First-principles data

We ran HSE06 ΔSCF on r²SCAN geometries on an O atom (neighbours Ga at 1.88 Å (which has 4 O), In at 2.09 Å (5 O), In at 2.18 Å (5 O), In at 2.58 Å (6 O); 2.48 Å from the defect) at an O vacancy (charge +2; the missing O was bonded to 3 In; nearest metals In at 2.3 Å, In at 2.3 Å, In at 2.5 Å, In at 3.1 Å and In at 3.2 Å) in amorphous phase of In-Ga-Zn-O with 10:1:1 cation stoichiometry (remark: not checked against measurements; a learned potential made the glass; without the cell's charged background, about 0.2 eV higher per unit of positive charge) and found that its XPS chemical shift ΔEb of the O 1s level relative to its mean in the defect-free film is 0.70 eV.
We ran PBEsol ΔSCF on r²SCAN+rVV10 geometries on an O atom (in C4H10AlO4; bonded to 2 O) of the adsorbed product of the step O-AlMe(OiPr)* + O3 → O-AlMe(OCMe2-OOOH)* (earlier: AlMe2(OiPr) monomer binds at O-H and loses Me as CH4) on (101) face of alpha-cristobalite SiO2 carrying 4.9 hydroxyls per square nanometre as single silanols (adsorbed at an areal density of 0.61/nm²) (remark: not checked against measurements; the product may have lower forms; less sure, as electrons probably drifted into a level that the hole pulls down) and found that its core-level O 1s binding-energy shift (relative to O bonded to 2 O in gaseous O3) is -6.93 eV.